First-principles data

Q: What does HSE06-D3(BJ)//r2SCAN+rVV10 give for the etch step (*Si)SiF3 + F2(g) → *SiF + SiF4(g) (F2 breaking the last Si-Si back bond; once the site has reacted with 2 F2) on Si(111) with one F on each top Si atom (1.15 nm² cell) (remark: r2SCAN+rVV10 missed its lab check on barriers; a higher saddle may lie on the way; a lower path may exist; an adsorbed atom starts beneath the surface; other bonds change too; the etchant has already bound at the start; the saddle may be that of another motion)?
A: The activation energy from an intermediate is 1.57 eV and the apparent activation barrier relative to the separated reactants is 0.24 eV.

Q: What does ωB97M-V//r2SCAN+rVV10 give for the reaction O-H* + O-Hf(NEtMe)3* → (O)2Hf(NEtMe)2* + HNEtMe (later ligand exchange; following O-H* + Hf(NEtMe)4 → O-Hf(NEtMe)3* + HNEtMe; the grafted Hf is bonded to one O and one OH of the surface) on α-cristobalite SiO2(101) with 4.9 Q3 silanols (single Si-OH) per nm² (1.63 nm² cell) (remark: r2SCAN+rVV10 missed its lab check on barriers)?
A: The activation barrier relative to an intermediate is 0.00 eV, the reverse activation barrier measured from the adsorbed final state is 0.57 eV and the E_a,overall incl. desorption (largest energy increase from any state to a later one) is 0.42 eV.